DFT results

- monoclinic TaSiCl8 in C2/m, No. 12: r²SCAN+rVV10 density 3.03 g/cm³, energy above competing phases 14 meV/atom, cohesive energy 3.92 eV/atom